Computed values

harmonic transition-state theory on RPBE//rev-vdW-DF2 gives formation of cyclo[C(CC)CCH(O)CCHCH]* and H* from cyclo[C(CC)CCH(O)CHCHCH]* on the Mo(111) facet a log10(k_f/s⁻¹) at 200 °C of -1.9, a log10(k_f/s⁻¹) at 300 °C of 0.8, a log10(k_f/s⁻¹) at 400 °C of 2.7 and a log₁₀(k_−1/s⁻¹), reverse step, per site with θ = 1 for each reacting adsorbate, T = 300 °C of 3.7. harmonic transition-state theory on RPBE//rev-vdW-DF2 predicts that the reaction C2* → 2 C* on Ru(0001) precovered with 11.8 F per nm² (lateral cell area: 1.02 nm²) (remark: the layer rearranges into a higher form than its reference, and a lower one may exist; the barrier may be too high, as the path starts above the reactants' lowest state) has a log10(k_f/s⁻¹) at 200 °C of -7.1, a log10(k_f/s⁻¹) at 300 °C of -3.6 and a log10(k_f/s⁻¹) at 400 °C of -1.1.